DFT-HSE06 predicts that Ti2ZrNi4Sb4 [I-42m, tetragonal] (+1.5% shear, axes [100] and [001]) (remark: without LO-TO splitting) has a highest optical phonon frequency at Γ of 276 cm⁻¹.

HSE06+D3(BJ) gives VS2 [R-3m, rhombohedral] a magnetization M of 0.3 μ_B/atom.

WC gives Ag2SbTe [P-6m2, hexagonal] an average DOS within approximately ±0.2 eV of the Fermi level of 0.487 states/eV per atom.

PET-OMAD-S (machine-learned potential) gives LaPtSi3 [I4mm, tetragonal] (same cell size and shape as LaPtGe3) (remark: without LO-TO splitting) a highest optical phonon frequency at Γ of 325 cm⁻¹.

DFT-HSE06 predicts that TaCuPtPd [I-4m2, tetragonal] has a V/N of 15 Å³ per atom.

rigid-ion Morse (force field) predicts that Mg3ZnSn2O8 [P-3m1, trigonal] (remark: doubtful: the cell is unstable against strain in DFT) has a second-order elastic constant C11 of 79.73 GPa, a second-order elastic constant C12 of 143.2 GPa, a second-order elastic constant C13 of 57.91 GPa, a second-order elastic constant C33 of 264.9 GPa and a second-order elastic constant C44 of -49.06 GPa.

rVV10 predicts that Se5S3 [P1] (at 6 GPa) has a V/N of 23 Å³ per atom.

HISS gives Nb3Ru [Fm-3m, cubic] a minimum optical phonon frequency ω_min at the Γ point (imaginary modes negative) of 202.4 cm⁻¹.